Calculations on the Ni_In defect in bixbyite In2O3 in Ia-3 (S6-symmetric In site, charge -1, 2 unpaired electrons, no free-carrier scattering, 1e20 defects/cm³, 300 K, relaxation-time approximation) with PBEsol (partly with r2SCAN force constants) + T-matrix and Boltzmann transport (remark: the same calculation in r2SCAN missed its lab check on dopants that give free carriers; the defect's scattering is probably a little low; leaves out scattering by the defect's spin or reorientation) yield a 50% accumulation frequency of the lattice thermal conductivity of 1.5 THz and a Λ_ph at 50% cumulative κ_ph of 130 nm.